1. aqueous H2O2 etch step on an oxidized Ti nitride surface (cluster Ti(OH)3-NH2, Ti-N bond broken, O-O bond kept), 3 extra explicit H2O, [etchant] = 1 M, incoming ligand coordinates to the metal first: ωB97M-V/SMD//B3LYP-D4 (remark: this method missed its lab check; the metal has fewer neighbors than in many solids, so may react far more easily than its film; the metal may hold too few waters; ωB97M-V's barriers on metals are below measured ones) continuum solvation component of the Gibbs free energy barrier at 25 °C -6.1 kJ/mol, ZPE contribution to ΔG‡ at 25 °C -5.3 kJ/mol, thermal contribution to the activation enthalpy (excluding zero-point energy) at 25 °C 0.8 kJ/mol, −TΔS contribution to ΔG‡ at 25 °C -1.8 kJ/mol